OsRe14Ru (#187)
functional: r2SCAN
magnetic moment per atom: 0.00 μ_B/atom

ZnBeSiO4 (R-3)
functional: r2SCAN
calculated energy band gap: 3.80 eV